DFT results

zinc-blende ZnSe [F4̄3m], Vac_Zn–Vac_Zn complex, charge -2, atom: Se with 3 Zn at 2.38 to 2.41 Å, 2.3 Å from the defect
functional: PBEsol ΔSCF on r²SCAN geometries
remark: such values missed their lab check, which had only other elements
Se 3d XPS chemical shift relative to the defect-free host: -1.32 eV

diamond cubic Si [Fd-3m], Se on Si's site next to interstitial Ni, charge 0, atom: Se with 4 Si at 2.48 to 2.65 Å, part of the defect
functional: HSE06 ΔSCF on r²SCAN geometries
remark: such values missed their lab check, which had only other elements; one k-point can split like atoms by about 0.3 eV; less sure, as charge may have moved towards the hole
Se 3d XPS chemical shift vs. Se on the Si site (q = 0): -0.07 eV